Calculated properties

Q: What does r2SCAN give for B19 IrMo (remark: not checked against measurements)?
A: The percentage Mo s character of the projected density of states at the Fermi level is 4 %, the Mo p-state weight in the summed PDOS at E_F is 3 %, the Mo d-state weight in the summed PDOS at E_F is 55 %, the percentage Ir s character of the projected density of states at the Fermi level is 2 %, the Ir p-state weight in the summed PDOS at E_F is 4 % and the Ir d-state weight in the summed PDOS at E_F is 32 %.

Q: What does r2SCAN give for LuRu (space group Pm-3m, #221) (remark: not checked against measurements)?
A: The Ru d-state weight in the summed PDOS at E_F is 56 %.

Task: estimate the r2SCAN result for Ag2InMg (space group Fm-3m, #225) (remark: not checked against measurements; the lattice has imaginary phonons at 295 K in one or more functionals).
Answer: percentage Mg s character of the projected density of states at the Fermi level 4 %, Mg p-state weight in the summed PDOS at E_F 5 %, percentage Ag s character of the projected density of states at the Fermi level 8 %, Ag p-state weight in the summed PDOS at E_F 11 %, Ag d-state weight in the summed PDOS at E_F 9 % and percentage In s character of the projected density of states at the Fermi level 7 %

Q: What does r2SCAN give for AlMgSi (space group Pnma, #62) (remark: not checked against measurements)?
A: The percentage Si s character of the projected density of states at the Fermi level is 9 %, the Si p-state weight in the summed PDOS at E_F is 19 % and the Si d-state weight in the summed PDOS at E_F is 3 %.

Q: What does r2SCAN give for YNi2Si2 (space group I4/mmm) (remark: not checked against measurements)?
A: The percentage Y s character of the projected density of states at the Fermi level is 1 %, the Y d-state weight in the summed PDOS at E_F is 22 %, the percentage Si s character of the projected density of states at the Fermi level is 2 %, the Si p-state weight in the summed PDOS at E_F is 22 %, the Si d-state weight in the summed PDOS at E_F is 1 % and the percentage Ni s character of the projected density of states at the Fermi level is 1 %.

Q: What does r2SCAN give for CaCu5-type LaCu5 (space group P6/mmm) (remark: not checked against measurements)?
A: The Cu d-state weight in the summed PDOS at E_F is 25 %.

Task: estimate the r2SCAN result for Au2Si2Y (space group I4/mmm, #139) (remark: not checked against measurements).
Answer: percentage Y s character of the projected density of states at the Fermi level 2 %, Y p-state weight in the summed PDOS at E_F 1 %, Y d-state weight in the summed PDOS at E_F 32 %, percentage Si s character of the projected density of states at the Fermi level 4 %, Si p-state weight in the summed PDOS at E_F 37 % and Si d-state weight in the summed PDOS at E_F 1 %

Q: What does r2SCAN give for CaAg2Ge2 (space group I4/mmm) (remark: not checked against measurements)?
A: The percentage Ge s character of the projected density of states at the Fermi level is 5 % and the Ge p-state weight in the summed PDOS at E_F is 64 %.

Task: estimate the r2SCAN result for CuGaZr (space group P6_3/mmc, #194) (remark: not checked against measurements; the lattice has imaginary phonons at 295 K in one or more functionals).
Answer: percentage Zr s character of the projected density of states at the Fermi level 1 %, Zr p-state weight in the summed PDOS at E_F 1 %, Zr d-state weight in the summed PDOS at E_F 63 %, Cu p-state weight in the summed PDOS at E_F 2 %, Cu d-state weight in the summed PDOS at E_F 14 % and Ga p-state weight in the summed PDOS at E_F 19 %

Task: estimate the r2SCAN result for face-centered cubic Ag (remark: not checked against measurements).
Answer: percentage Ag s character of the projected density of states at the Fermi level 53 %, Ag p-state weight in the summed PDOS at E_F 30 % and Ag d-state weight in the summed PDOS at E_F 17 %

Q: What does r2SCAN give for nickeline (AsNi) (remark: not checked against measurements; the lattice has imaginary phonons at 295 K in one or more functionals)?
A: The percentage Ni s character of the projected density of states at the Fermi level is 1 %, the Ni p-state weight in the summed PDOS at E_F is 2 %, the Ni d-state weight in the summed PDOS at E_F is 51 %, the percentage As s character of the projected density of states at the Fermi level is 8 % and the As p-state weight in the summed PDOS at E_F is 36 %.

Task: estimate the r2SCAN result for Ag5Sr (space group P6/mmm, #191) (remark: not checked against measurements).
Answer: percentage Sr s character of the projected density of states at the Fermi level 8 %, Sr p-state weight in the summed PDOS at E_F 2 %, Sr d-state weight in the summed PDOS at E_F 8 %, percentage Ag s character of the projected density of states at the Fermi level 46 %, Ag p-state weight in the summed PDOS at E_F 23 % and Ag d-state weight in the summed PDOS at E_F 12 %

Task: estimate the r2SCAN result for 211 MAX phase AlCNb2 (remark: not checked against measurements).
Answer: Al p-state weight in the summed PDOS at E_F 6 %, Al d-state weight in the summed PDOS at E_F 1 %, percentage Nb s character of the projected density of states at the Fermi level 1 %, Nb p-state weight in the summed PDOS at E_F 1 %, Nb d-state weight in the summed PDOS at E_F 87 % and C p-state weight in the summed PDOS at E_F 4 %

Q: What does r2SCAN give for LaRh3Si2 (space group P6/mmm, #191) (remark: not checked against measurements; the lattice has imaginary phonons at 295 K in one or more functionals)?
A: The percentage La s character of the projected density of states at the Fermi level is 1 %, the La p-state weight in the summed PDOS at E_F is 1 %, the La d-state weight in the summed PDOS at E_F is 15 %, the La f-orbital share of the projected density of states at the Fermi level is 3 %, the percentage Rh s character of the projected density of states at the Fermi level is 3 % and the Rh p-state weight in the summed PDOS at E_F is 5 %.

Task: estimate the r2SCAN result for L12 Ir3V (remark: not checked against measurements).
Answer: percentage V s character of the projected density of states at the Fermi level 1 %, V p-state weight in the summed PDOS at E_F 1 %, V d-state weight in the summed PDOS at E_F 35 %, percentage Ir s character of the projected density of states at the Fermi level 2 %, Ir p-state weight in the summed PDOS at E_F 3 % and Ir d-state weight in the summed PDOS at E_F 59 %

Task: estimate the r2SCAN result for Ga (space group Cmcm, #63) (remark: not checked against measurements; the lattice has imaginary phonons at 295 K in one or more functionals).
Answer: percentage Ga s character of the projected density of states at the Fermi level 26 %, Ga p-state weight in the summed PDOS at E_F 72 % and Ga d-state weight in the summed PDOS at E_F 2 %

Task: estimate the r2SCAN result for Al2IrLi (space group Fm-3m, #225) (remark: not checked against measurements).
Answer: Al p-state weight in the summed PDOS at E_F 55 % and Al d-state weight in the summed PDOS at E_F 1 %

Task: estimate the r2SCAN result for S-Al2CuMg (remark: not checked against measurements).
Answer: Cu p-state weight in the summed PDOS at E_F 7 % and Cu d-state weight in the summed PDOS at E_F 6 %

Q: What does r2SCAN give for MgZn2-type Ru2Sc (remark: not checked against measurements)?
A: The percentage Sc s character of the projected density of states at the Fermi level is 2 %, the Sc d-state weight in the summed PDOS at E_F is 14 %, the percentage Ru s character of the projected density of states at the Fermi level is 3 %, the Ru p-state weight in the summed PDOS at E_F is 2 % and the Ru d-state weight in the summed PDOS at E_F is 79 %.

Q: What does r2SCAN give for Ge2Ni3Sr (space group P6_3/mmc, #194) (remark: not checked against measurements)?
A: The Sr p-state weight in the summed PDOS at E_F is 1 %, the Sr d-state weight in the summed PDOS at E_F is 4 %, the percentage Ni s character of the projected density of states at the Fermi level is 3 %, the Ni p-state weight in the summed PDOS at E_F is 3 %, the Ni d-state weight in the summed PDOS at E_F is 60 % and the percentage Ge s character of the projected density of states at the Fermi level is 3 %.